Computed values

Task: estimate the r2SCAN meta-GGA result for the (210) surface of A15 W3Si in Pm-3n.
Answer: surface energy 2.94 J/m2

Q: What does r2SCAN+rVV10 give for the (001) surface of ZnSb2 in P41212?
A: The surface energy is 0.44 J/m2.

Q: What does r2SCAN meta-GGA give for the (110) facet of Hf₂ZrTi₂N₅ in I4/mmm?
A: The surface energy is 1.53 J/m2.

Task: estimate the r2SCAN meta-GGA result for the (11-20) facet of Pb₄Zr₃GeO₁₂ in R3m.
Answer: surface energy 0.92 J/m2

Q: What does r2SCAN meta-GGA give for the (110) facet of Ga₃AlN₄ in Pmn2₁?
A: The surface energy is 1.98 J/m2.

Task: estimate the r2SCAN+rVV10 result for the (012) facet of P₄S₆ in P2₁/c.
Answer: surface energy 0.17 J/m2

Task: estimate the r2SCAN meta-GGA result for the (021) facet of ZrSi₂ in Cmcm.
Answer: surface energy 1.44 J/m2

Task: estimate the r2SCAN meta-GGA result for the (201) facet of Pt₂OS in P-4m2 (remark: may be polar).
Answer: surface energy 1.34 J/m2

Q: What does r2SCAN+rVV10 give for the (0001) surface of HgMo3Se6 in P-3m1?
A: The surface energy is 0.26 J/m2.

Task: estimate the r2SCAN+rVV10 result for the (10-14) facet of Y₂AsTe in R-3m.
Answer: surface energy 0.78 J/m2

Q: What does r2SCAN meta-GGA give for the (11-20) facet of 4H-GaN?
A: The surface energy is 1.99 J/m2.

Task: estimate the r2SCAN+rVV10 result for the (001) facet of InSbSe in Pnma.
Answer: surface energy 0.17 J/m2

Task: estimate the DFT (PBEsol) result for the (103) facet of ZnB₂Se₄ in I-4.
Answer: surface energy 0.48 J/m2

Task: estimate the r2SCAN meta-GGA result for the (11-1) surface of CdZnSbAs in P21/c.
Answer: surface energy 0.43 J/m2

Task: estimate the r2SCAN meta-GGA result for the (110) surface of CdZnO2 in Pna21.
Answer: surface energy 1.03 J/m2

Task: estimate the r2SCAN meta-GGA result for the (01-15) surface of NiPd3O8 in R-3m (no spin) (remark: may be polar).
Answer: surface energy 1.69 J/m2

Q: What does r2SCAN meta-GGA give for the (100) facet of CaGa₂O₄ in Fd-3m (remark: may be polar)?
A: The surface energy is 1.35 J/m2.

Task: estimate the r2SCAN meta-GGA result for the (11-20) facet of Cs₂Rb₃NaTa₂O₈ in R3.
Answer: surface energy 0.16 J/m2

Q: What does r2SCAN meta-GGA give for the (001) facet of TiZn₂In in P4/mmm?
A: The surface energy is 1.45 J/m2.

Q: What does r2SCAN meta-GGA give for the (01-12) facet of Zn₂SiO₄-I?
A: The surface energy is 1.34 J/m2.

Task: estimate the r2SCAN meta-GGA result for the (100) facet of ScZr₄N₄ in I4/m.
Answer: surface energy 1.97 J/m2

Q: What does DFT (PBEsol) give for the (111) facet of PaSi₃ in Pm-3m?
A: The surface energy is 1.36 J/m2.

Task: estimate the r2SCAN+U result for the (11-1) facet of Lu₃BiMo₂O₁₂ in P2.
Answer: surface energy 0.87 J/m2

Task: estimate the r2SCAN meta-GGA result for the (10-13) facet of TiPdSn in P6₃mc (remark: may be polar).
Answer: surface energy 1.72 J/m2

Task: estimate the r2SCAN+rVV10 result for the (120) facet of KMg₂BiSe in P2₁/c.
Answer: surface energy 0.51 J/m2

Task: estimate the r2SCAN meta-GGA result for the (101) facet of CeV₄O₁₂ in P4/nbm (remark: perhaps lowered by a distortion).
Answer: surface energy 0.41 J/m2

Task: estimate the r2SCAN meta-GGA result for the (110) facet of Cu₂SiO₃ in Cmc2₁.
Answer: surface energy 0.60 J/m2

Q: What does r2SCAN meta-GGA give for the (10-11) facet of Ti₃BeB₅ in P-62m?
A: The surface energy is 3.60 J/m2.

Task: estimate the r2SCAN meta-GGA result for the (103) facet of FeAlGe in I4mm.
Answer: surface energy 1.33 J/m2

Q: What does r2SCAN meta-GGA give for the (21-30) facet of Ta₂CuZn₃ in P6₃/mmc?
A: The surface energy is 2.22 J/m2.

Task: estimate the r2SCAN+rVV10 result for the (001) facet of alpha-MgAgSb.
Answer: surface energy 0.66 J/m2

Task: estimate the r2SCAN meta-GGA result for the (11-21) facet of Mo₂GeAs in P-6m2.
Answer: surface energy 2.06 J/m2